{"formula": "LiGeBiSe3", "sg": "P3m1", "xc": "DFT-LDA", "remark": "without LO-TO splitting", "top zone-centre optical mode [1/cm]": 255}